Computed values

rev-vdW-DF2 gives gaseous V(C5H5)2 (from the crystal, s.g. P21/c, 2 f.u./primitive cell) a lowest harmonic vibrational wavenumber of 14 1/cm.